DFT results

Task: estimate the rev-vdW-DF2 result for Sn in place of one Si atom 0.6 Å below the Co/Si-terminated CoSi(100) surface (Sn relaxes off the site).
Answer: height h of Sn above the top atoms of the bare surface 0.81 Å, Sn offset from the lattice site 1.46 Å, shortest Sn–Co distance 2.41 Å, shortest Sn–Si distance 2.80 Å, q_Bader(Sn) 0.36 e and Δr_max (host atoms) 0.14 Å

Task: estimate the hybrid DFT (HSE06) result for O_i–P_Si in α-quartz SiO2 (charge 0, spin 1/2, about C2 symmetry, nucleus: Si with 4 O at 1.60 to 1.64 Å, 4.04 Å from the atom with the most spin, mean of 2 alike) (remark: the isotropic part lacks core polarization).
Answer: ²⁹Si isotropic hyperfine coupling constant 0.28 MHz and silicon-29 dipolar hyperfine coupling constant (A∥ − A_iso)/2 -0.23 MHz

Task: estimate the optB88-vdW//rev-vdW-DF2 result for dissociation of adsorbed CN into C* and N* on W(110) (remark: not checked against measurements).
Answer: ΔE of reaction with adsorbates at infinite separation -0.63 eV

Q: What does ωB97M-V/C-PCM//B3LYP-D4 with no outer waters and a literature proton hydration energy give for the aqueous equilibrium [MnCl3(H2O)2]⁻ ⇌ [MnCl3(OH)]²⁻ + H2O + H⁺ (remark: the same calculation in ωB97M-V/SMD missed its lab check)?
A: The acid dissociation constant (pKa) at 25 °C is 11.2.

Task: estimate the r²SCAN+rVV10 result for h-BN-like Al0.67Sc0.33N with 8.33% B substitution on the cation sublattice, layers constrained to be planar (stress-free, Al28Sc16B4N48 SQS supercell, one configuration) (remark: not checked against measurements).
Answer: unit-cell edge length a 3.360 Å and cell length c 4.418 Å

Q: What does LAK + Boltzmann transport with a constant mean free path give for SrSn (Cmcm) (r²SCAN geometry, c < a < b setting) (remark: not checked against measurements)?
A: The transverse ordinary magnetoresistance Δρ/ρ_0 (three-axis mean, B × mean free path = 100 T·nm) is 0.85 %, the transverse ordinary magnetoresistance Δρ/ρ_0 (three-axis mean, B × mean free path = 1000 T·nm) is 45 %, the longitudinal orbital MR ratio [ρ(B) − ρ(0)]/ρ(0) at Bℓ = 100 T nm, three-axis mean is 0.27 % and the longitudinal orbital MR ratio [ρ(B) − ρ(0)]/ρ(0) at Bℓ = 1000 T nm, three-axis mean is 6.9 %.

Task: estimate the LAK with a full core hole on r²SCAN geometries result for an O atom (of a hydroxyl; neighbours In at 2.13 Å (which has 6 O), Ga at 2.20 Å (5 O), In at 2.25 Å (5 O); H at 0.972 Å; 0.97 Å from the defect) at interstitial H (charge +1; as a hydroxyl; nearest metals In at 2.8 Å, Ga at 2.9 Å, In at 2.9 Å, In at 3.1 Å and In at 3.1 Å) in non-crystalline In-Ga oxide of metal composition In:Ga = 3:1 (broadening of 1 eV, energy axis shifted so the ZnO peak matches experiment) (remark: not checked against measurements; a learned potential made the glass; includes a lasting rearrangement of the glass).
Answer: X-ray absorption cross-section σ at O K-edge peak 1 of 3 1.68 Mb, oxygen K-edge photoabsorption cross section at peak 2 of 3 0.83 Mb and absolute height of the 3rd of 3 oxygen K-edge absorption peaks 0.61 Mb

Q: What does PBEsol ΔSCF on HSE06 geometries give for an O atom (bonded to 2 Si at 1.61 to 1.67 Å with an angle of 118°; 1.7 Å from the defect's centre; 3.0 Å into the amorphous SiO2 from the interface at the Si face (0001) of 4H-SiC) at a Si dangling bond (backed by three O) (charge 0; spin moment 1 μB; 4.6 Å into the amorphous SiO2 from the interface at the Si face (0001) of 4H-SiC) in a stack of SiO2 on polar 4H-SiC surfaces (remark: atoms' shifts narrowly missed their lab check; one small model of the interface)?
A: The O 1s core-level shift in the initial-state approximation, relative to the average for atoms inside the amorphous SiO2 in the absence of the defect is 0.09 eV and the final-state term in ΔE_B(O 1s), taking the interior mean of the defect-free amorphous SiO2 as zero is -0.43 eV.

Q: What does PBE0-D3(BJ)//ωB97X-D3(BJ) give for the gas-phase protolysis Rh(C2H4)2(acac) + HCOOH → Rh(C2H4)2(HCOO) + Hacac (Hacac: acetylacetone (enol), acac: acetylacetonate) (remark: the same calculation in ωB97M-V missed its lab check on transition metals' reaction enthalpies)?
A: The ΔH of reaction at 298 K is 43.1 kJ/mol.

Task: estimate the a collision-limit estimate on r²SCAN-D4//PBE0-D3(BJ) with Lindemann falloff result for the gas-phase reaction Ru(cod)(CO)3 → Ru(CO)3 + cod (cod: 1,5-cyclooctadiene) (remark: not checked against measurements).
Answer: log10(k_max / s⁻¹) at 300 °C in 100 Pa N2, with k_max an upper bound on the rate constant -1.7

Q: What does DFT (r2SCAN) give for Co on Si's site in WSi2 (I4/mmm) (remark: not checked against measurements; may not be converged with the cell's size; the lone guest isn't fully relaxed)?
A: The Co impurity formation energy, referenced to bulk Co and bulk Si is 1.73 eV.

Task: estimate the r²SCAN+rVV10 on rescaled r²SCAN geometries result for interstitial H in NbAl3 (I4/mmm) (most stable site, H next to 1 Nb and 4 Al, H taken from H2 gas) (remark: not checked against measurements).
Answer: dissolution energy neglecting zero-point vibrations 0.45 eV and zero-point-corrected dissolution energy (zero-point term from r²SCAN) 0.49 eV

Q: What does rev-vdW-DF2 give for an ordered monolayer of the alcohol C12H26O (R-OH → RO* + H*, R = dodecyl, H* on a surface anion) on pristine (001) facet of monoclinic-phase HfO2 (3.79 molecules/nm², 1 per cell) (remark: this kind of calculation missed its lab check; such changes were mostly too negative)?
A: The work function change upon coating (vacuum level shift, no band bending) is -1.54 eV.

Task: estimate the r²SCAN+rVV10//rev-vdW-DF2 result for SiH3SiH2SiH2* → SiH2SiH2* + SiH3* over Ni-terminated δ-Ni2Si (100) (b < a < c) (remark: not checked against measurements; an adsorbate has partly split).
Answer: ΔE of reaction with adsorbates at infinite separation -0.84 eV

Q: What does RPBE ΔSCF on r²SCAN+rVV10 geometries give for a C atom (bonded to 3 H and C) of intact adsorbed butanal on Ru(0001)-p(2×2)-O (θ = 1/4, hcp sites) (adsorbate coverage of 0.99 per nm²) (remark: its lab check passed, but had no case like this)?
A: The C 1s XPS peak position on a Fermi-referenced binding-energy scale calibrated with one measured line is 284.61 eV.

Task: estimate the r²SCAN+rVV10//rev-vdW-DF2 result for the reaction cyclo[CH(SiH)CHCHCHCH]* → (Cp)* + SiH* on Sc/Si-terminated ScSi(010) (axes c < a < b) (remark: the same calculation in rev-vdW-DF2 missed its lab check; the program warned about an electronic state; the saddle has no imaginary mode on a rigid slab).
Answer: activation barrier relative to the adsorbed reactant 0.30 eV

Task: estimate the RPBE ΔSCF on r²SCAN+rVV10 geometries result for a Cl atom (bonded to Si of the surface) of reacted SiMeCl3 (split into CH3Cl2Si (on Ni and Si) and Cl (on Si)) on clean NiSi(010) (Pnma setting, b the shortest axis) (adsorbate coverage of 0.89 per nm²) (remark: its lab check passed, but had no case like this; the thin slab distorts; the surface is metastable, as it has a lower form; other products may be lower).
Answer: Cl 2p3/2 XPS peak position on a Fermi-referenced binding-energy scale calibrated with one measured line 198.73 eV

Task: estimate the r²SCAN with semicore states result for a Ga atom (bonded to 4 O at 1.84 to 1.90 Å) (the lower in coupling of 2 such) in amorphous In-Ga-Zn oxide (In:Ga:Zn = 3:2:1) (defect-free, quenched sample 2) (remark: such values missed their lab check; a learned potential made the glass).
Answer: NQCC C_Q for Ga-71 20.7 MHz

Task: estimate the HSE06 on r²SCAN+rVV10 geometries result for Hf0.5Zr0.5O2:La (Pca2₁, 6.25% cation-site substitution, 1.56% of O sites vacant for charge balance) (Hf15Zr15La2O63 SQS supercell, one configuration, matched to the polar phase's (111) plane at 0% biaxial strain, own lowest-energy orientation) (remark: not checked against measurements).
Answer: computed band-gap energy (counting any defect levels) 5.00 eV

Task: estimate the optB88-vdW//rev-vdW-DF2 result for the reaction SiBr2CH3* → CH3* + SiBr2* on Si-terminated TaSi2(10-12) (remark: not checked against measurements).
Answer: ΔE of reaction with adsorbates at infinite separation 0.15 eV

Q: What does HSE06 on r²SCAN geometries give for an O atom (bonded to 2 In and 1 Ga at 1.84 to 2.11 Å) in InGaZnO4 (amorphous, low density, 5.53 g/cm³) (defect-free quenched configuration #8) (remark: such values missed their lab check; a learned potential made the glass)?
A: The ¹⁷O NMR quadrupolar coupling parameter C_Q is 5.63 MHz.

Task: estimate the ωB97M-V without VV10//ωB97X-D3(BJ) result for gaseous ZnCl(Me-amd) (name: chloro(N,N'-dimethylacetamidinato)zinc).
Answer: net dipole moment 5.60 D

Q: What does PBEsol with a finer k-mesh on r²SCAN+rVV10 geometries give for a shorted capacitor of polar (Pca21) Hf0.5Zr0.5O2 (001) between W(110) electrodes (8 cation planes thick, ordered alloy, bcc W strained to fit the film, abrupt single-domain model, polarization counted from cubic fluorite, with W in place of all the outermost cations and 1 O added for each outermost cation at its top interface, polarized away from the top interface) (remark: the same calculation in HSE06 missed its lab check; the film became distorted at an interface)?
A: The n-type Schottky barrier with polarisation pointing away from the interface is 1.99 eV, the φ_Bn at the interface where P points from the film into the electrode is 1.74 eV, the p-type Schottky barrier with polarisation pointing away from the interface is 2.09 eV and the hole injection barrier at the electrode to which the polarization points is 2.34 eV.

Task: estimate the rev-vdW-DF2 result for Nb2Al (P42/mnm).
Answer: shortest Al-Al interatomic distance 2.684 Å, nearest Al–Nb separation 2.787 Å and shortest Nb-Nb interatomic distance 2.552 Å